The (2 1 1) facet of Na2O12Sn2W3 in I2_13 was studied in r²SCAN (remark: perhaps lowered by a distortion), where its specific surface energy equals 0.34 J m-2.
Al4MgTi5 in P4/m was studied in r²SCAN, where its V/N equals 16.8 Å^3/atom.
The (1 1 3) facet of Cu4P11Si in P-4 was studied in r²SCAN, where its specific surface energy equals 0.79 J m-2.
Ba5O13V3 in P-3 was studied in r2SCAN+U, where its heat of formation equals -3.00 eV atom⁻¹.
N4Na2Ta3 in P6_3/mmc was studied in r²SCAN, where its V/N equals 12.9 Å^3/atom.
Within RPBE, the (0001) facet of Ba7O21Ta6 in R-3m is found to have a H adsorption energy (RPBE) of 0.83 eV.
Within HSE06, BaGd7Sc8O15F in Cm is found to have a calculated band gap of 0.81 eV.
Within r²SCAN, Al2As2MgTe in Cmc2_1 is found to have a theoretical density of 3.77 g cm⁻³, an E_hull (compound itself excluded from the hull) of 75 meV per atom and a cohesive energy per atom of 3.51 eV atom⁻¹.